Compound & Symmetry & Case & Functional & net spin moment [μ_B/atom] \\
\hline
SnMn$_{3}$Ge$_{2}$ & P6/mmm, no. 191 & - & r2SCAN meta-GGA & 1.12 \\
Co$_{4}$Si & I4/m, no. 87 & spins alternating (001) planes & WC & 0.00 \\